Calculated properties

According to MACE-MPA-0 (machine-learned potential), MoV (#74) (remark: without LO-TO splitting) has an ω_max(Γ) of 278 cm⁻¹.

According to GGA-PBEsol, Ti2Ba3S7 (#139) (remark: without LO-TO splitting) has an ω_max(Γ) of 331 cm⁻¹.